Simulation summary

Within r²SCAN+rVV10, a (01-18)-oriented surface of Zn2LuLiTe4 (space group R3m) (remark: may be polar) is found to have a surface energy of 0.6 J/m2.